## one adsorbed Pd atom on an Re(0001) substrate
r²SCAN+rVV10 results
distance to the nearest Re atom (at the easiest hop's saddle): 2.55 Å
height above the clean surface's outermost atom (at the easiest hop's saddle): 2.13 Å
Bader charge (at the easiest hop's saddle): -0.27 e
magnitude of its Hirshfeld spin moment (at the easiest hop's saddle): 0.00 μB